Ca2Zn3Ga4Sn (P-4m2), neutral C interstitial, 30-atom cell, from the pure elements | HSE06 hybrid DFT (remark: doubtful: it includes the strain energy of another functional's geometry) | energy of formation 2.97 eV
Hf3Ti2In (Cmmm), (010) surface, 19.8 Å film | SOGGA (remark: doubtful: it includes the strain energy of another functional's geometry) | specific surface energy 2.25 J/m^2